Calculated properties

vacancy-compensated ZrO2:Y (space group Pca21, 6.25 at.% Y on a cation basis, 1.56% of O sites empty, dopants filling neighboring cation planes ⊥ c in turn) (stress-free, Zr30Y2O63 cell, single domain, axis 1 the long one and 3 along the polarization as counted from fluorite) was studied in r²SCAN+rVV10, where its clamped-ion piezoelectric constant e33 equals 0.58 C/m², its internal-strain part of the piezoelectric stress constant e33 equals -1.42 C/m² and its clamped-ion elastic constant C33 equals 429 GPa.